| Formula | Case | Method | Remark | Result |
|---|---|---|---|---|
| InGaZnO4 in the amorphous state | In atom (bonded to 6 O; 3.33 Å from the defect) at interstitial H (charge -1; as a hydroxyl; nearest metals Zn at 2.4 Å, Ga at 2.4 Å, Zn at 2.7 Å, In at 3.1 Å and In at 3.3 Å) | HSE06 on r2SCAN geometries | such values missed their lab check, which had only other elements; a learned potential made the glass; metals trap two of the electrons, and in HSE06 such forms are almost never as stable as charge +1; includes a lasting rearrangement of the glass | quadrupole coupling C_Q of ¹¹⁵In 93 MHz |
| amorphous In-Ga-Zn-O (In:Ga:Zn = 5:1:6) | In atom (bonded to 5 O; 3.77 Å from the defect) at an O vacancy (charge +2; the missing O was bonded to 3 In; nearest metals In at 2.3 Å, In at 2.5 Å, In at 3.0 Å, In at 3.2 Å and In at 3.3 Å) | r2SCAN | such values missed their lab check, which had only other elements; a learned potential made the glass; includes a lasting rearrangement of the glass | quadrupole coupling C_Q of ¹¹⁵In 257 MHz; field-gradient asymmetry η 0.37 |
| amorphous In-Ga-Zn-O (In:Ga:Zn = 3:1:1) | In atom (bonded to 5 O at 2.06 to 2.35 Å), quenched sample no. 2, free of defects | HSE06 on r2SCAN geometries | such values missed their lab check, which had only other elements; a learned potential made the glass | quadrupole coupling C_Q of ¹¹⁵In -280 MHz |
| amorphous In-Ga-Zn-O (In:Ga:Zn = 4:1:1) | In atom (bonded to 5 O; 3.89 Å from the defect) at an O vacancy (charge 0; the missing O was bonded to 1 In, 1 Ga and 2 Zn; nearest metals Ga at 1.6 Å, In at 1.7 Å, Zn at 2.4 Å, Zn at 2.5 Å and Zn at 3.5 Å) | HSE06 on r2SCAN geometries | such values missed their lab check, which had only other elements; a learned potential made the glass; the sign means little, as η is near 1 | quadrupole coupling C_Q of ¹¹⁵In -250 MHz |